First-principles data

Cd3Zn2TeSe4 in Imm2
functional: r2SCAN+rVV10
elastic constant (C44): 27.2 GPa
elastic constant (C55): 25.9 GPa
elastic constant (C66): 11.4 GPa